Calculated properties

Compound  Case  Theory  Remark  Net Al growth per cycle (100 °C) [atoms/nm²]  Net Ni growth per cycle (100 °C) [atoms/nm²]
thermal ALD of NiAl on Al/Ni-terminated NiAl(110) from Ni(CH2CHCH2)2, then Al(CH3)2Cl, then H2  doses: 10 Pa for 2 s then 100 Pa for 10 s then 100 Pa for 10 s, with 5 s purges  a mean-field microkinetic model on optB88-vdW//rev-vdW-DF2 (worse than guessing on published processes)  this model missed its lab check; growth from the precursor alone may be false; the model has no sink for the precursor's carbon, so any that stays limits growth; no growth of NiAl, with solid C favoured; that may be false, as this functional puts deposition too far uphill  0.00  0.00